Within HISS+SOC, C3Si5 [R3m] is found to have a calculated E$_{g}$ of 0.0 eV. W2Rh [Fd-3m] was studied in SevenNet-l3i5 (machine-learned potential), where its ΔH$_{f}$ equals 0.3 eV/atom. Within r2SCAN+SOC, PtRhLa [Imma] is found to have a ΔH$_{f}$ of -1.0 eV/atom. Within r2SCAN+SOC, Ga$_{2}$SbBi [P-4m2] is found to have an atomic volume of 31 Å³/atom. Within DFT-r2SCAN, ZnSc$_{2}$O$_{4}$ [R3m] (under 8 GPa) is found to have a calculated direct gap E$_{g}$,dir of 3.719 eV. Within LDA (VWN), InNbHf$_{2}$ [Cmmm] is found to have a DOS within ~0.4 eV of E$_{F}$ of 1.008 states/eV per atom. Within DFT-HSE06, TaK$_{3}$SeTe$_{3}$ [R3m] is found to have an atomic volume of 39 Å³/atom. Within DFT-PBEsol, CdHg2ZnTe4 [P3m1] is found to have a VRH shear modulus G of 14.96 GPa, a Young's modulus (Voigt–Reuss–Hill average) of 40.18 GPa, an elastic stiffness coefficient c$_{11}$ of 62.01 GPa, an elastic stiffness coefficient c$_{12}$ of 34.42 GPa, an elastic stiffness coefficient c$_{13}$ of 28.27 GPa and an elastic stiffness coefficient c$_{33}$ of 79.13 GPa.